Computed values

Formula & Symmetry & Method & Remark & Alloy formation enthalpy from the C2/m parent compounds Ba$_2$CaB$_2$O$_6$ and Sr$_2$CaB$_2$O$_6$ [meV/atom] \\
\hline
BaSrCaB2O6 & Cm & HSE06 hybrid DFT & doubtful: it includes the strain energy of another functional's geometry & 9.452 \\